compound  symmetry  case  method  remark  formation energy [eV]
In₃As₂Sb  No. 156  neutral antimony monovacancy, 24-atom cell, μ_i = μ_i(pure element)  DFT (PBEsol)  doubtful  1.88
SiC  No. 8  neutral carbon monovacancy (next to 3 C), 30-site supercell, μ_Si at the Si-rich limit  WC  doubtful: it includes the strain energy of another functional's geometry  1.43
AlGaP2  P-4m2  neutral Ga-on-Al antisite, 32-atom cell, from the pure elements  DFT (PBE)  -  0.40
PtSn₂S₃Se₃  No. 8  neutral platinum monovacancy, 36-atom cell, μ_i = μ_i(pure element)  SevenNet-l3i5 (machine-learned potential)  doubtful: it includes the strain energy of another functional's geometry  3.93
Sn₈AuPd  No. 5  neutral tin monovacancy (site 2 of 2), 30-atom cell, μ_i = μ_i(pure element)  DFT (PBE)  -  0.77
Nb3AlC2  P63/mmc  neutral Nb-on-Al antisite, 48-atom cell, from the pure elements  PET-OMAD-S (machine-learned potential)  -  1.14
Zn₂CaSi₂  No. 44  neutral silicon interstitial, 25-atom cell, μ_i = μ_i(pure element)  DFT (PBE)  -  2.22
Mg3ZnIn2  P-62m  neutral B interstitial, 36-atom cell, from the pure elements  r2SCAN+SOC  doubtful: it includes the strain energy of another functional's geometry  1.63
Al₂GaN₃  No. 36  neutral nitrogen-on-gallium antisite, 24-atom cell, μ_i = μ_i(pure element)  DFT (PBEsol)  -  7.34
rutile MgF₂  No. 136  neutral fluorine monovacancy, Mg-rich chemical potentials, 24 atoms per supercell, biaxial ε_∥ = +1.5% in (001)  PBE+D3  doubtful: it includes the strain energy of another functional's geometry  1.52
HfZrGe2O8  C2  neutral Hf-on-Ge antisite (site 2 of 2), 24-atom cell, from the pure elements  MACE-MPA-0+D3(BJ) (machine-learned potential)  -  -4.92
HgCd₂S₃  No. 119  neutral sulfur-on-mercury antisite, referenced to the elemental phases, 30 atoms per supercell, biaxial ε_∥ = +1% in (001)  DFT (PBEsol)  -  2.20
Pb₃Ge₂Si  No. 156  neutral lead monovacancy (next to 4 Ge), 24-atom cell, μ_i = μ_i(pure element)  DFT (PBE)  -  0.71
AlInSc₂N₄  No. 156  neutral scandium-on-aluminum antisite, 32-atom cell, μ_i = μ_i(pure element)  DFT (PBEsol)  -  -1.33
Ni₃Co₄Mn  No. 115  neutral nickel monovacancy (next to 8 Co, 2 Mn and 2 Ni), 32-atom cell, μ_i = μ_i(pure element)  DFT (PBEsol)  -  2.06
ZnMgO₂  No. 160  neutral magnesium-on-zinc antisite, 28-atom cell, μ_i = μ_i(pure element)  LAK  doubtful: it includes the strain energy of another functional's geometry  -2.25
Nb₂SSe₃  No. 156  neutral interstitial boron, 24-atom cell, μ_i = μ_i(pure element)  DFT (PBE)  doubtful: it includes the strain energy of another functional's geometry  0.62
AlInPSb  No. 25  neutral aluminum-on-indium antisite, 32-atom cell, μ_i = μ_i(pure element)  PET-OMat-S (machine-learned potential)  -  -0.39
PdPtSi₂  No. 11  neutral palladium monovacancy, 32-atom cell, μ_i = μ_i(pure element)  PET-OMat-S (machine-learned potential)  -  1.75
InAl2N3  P3m1  neutral O interstitial, 36-atom cell, from the pure elements  SevenNet-l3i5 (machine-learned potential)  -  0.40
Ti₂ZrBa₃O₉  No. 38  neutral barium monovacancy (site 1 of 2), 30-atom cell, μ_i = μ_i(pure element)  r2SCAN meta-GGA  -  9.75
NiCo₃Si₈  No. 12  neutral cobalt monovacancy (site 2 of 2), 36-atom cell, μ_i = μ_i(pure element)  r2SCAN meta-GGA  -  2.50
ZrN  No. 194  neutral zirconium monovacancy, 36-site supercell, μ_N at the N-rich limit  DFT (PBEsol)  -  0.85
In₂NP  No. 156  neutral interstitial lithium, 36-atom cell, μ_i = μ_i(pure element)  DFT (PBEsol)  -  -0.82
SnSiO₄  No. 4  neutral oxygen interstitial, 24-atom cell, μ_i = μ_i(pure element)  DFT (PBEsol)  doubtful: it includes the strain energy of another functional's geometry  1.16
delafossite CuInO2  R-3m  neutral Cu-on-In antisite, 28-atom cell, from the pure elements  PET-OMat-S (machine-learned potential)  -  2.95
zinc-blende InSb  -  neutral indium interstitial, 32-site supercell, μ_Sb at the Sb-rich limit  PET-OMat-S (machine-learned potential)  -  1.47
Al₃As₂Sb  No. 156  neutral aluminum monovacancy (next to 4 As), 24-atom cell, μ_i = μ_i(pure element)  PET-OMAD-S (machine-learned potential)  -  3.40
H₄NF  No. 186  neutral hydrogen monovacancy (site 1 of 2), 36-atom cell, μ_i = μ_i(pure element)  SevenNet-0 (machine-learned potential)  -  2.98
SnNiO₂Cl₂  No. 25  neutral nickel monovacancy, 24-atom cell, μ_i = μ_i(pure element)  vdW-DF-cx  -  1.34
SiGe  P3m1  neutral Si vacancy, 36-atom cell, Si-rich  DFT (PBE)  doubtful: it includes the strain energy of another functional's geometry  1.73
Ga₃AlAs₂Bi₂  No. 156  neutral aluminum-on-gallium antisite (site 2 of 3), 32-atom cell, μ_i = μ_i(pure element)  PET-MAD-S 1.6 (machine-learned potential)  -  -0.23